First-principles data

compound, space group, system, functional, ΔH_f [eV per atom]
CoPd6AuSe4S4, P-4, -, GGA-PBEsol, -0.28
PdTl6Te2, "Fm-3m, No. 225", -, r2SCAN+rVV10, -0.21
Co3C2, "C2/m, No. 12", -, r²SCAN, 0.08
Te4SO4, "P1, No. 1", non-spin-polarized, r2SCAN+rVV10, -0.67
Cu2Be, "Fm-3m, No. 225", -, r²SCAN, 0.00
Ti2Ge2O5, "Pmm2, No. 25", -, r2SCAN+U, -2.48
BiRh3S6, "Pnma, No. 62", -, r2SCAN+rVV10, -0.54
PtMoO5, "P-1, No. 2", -, r2SCAN+rVV10, -1.46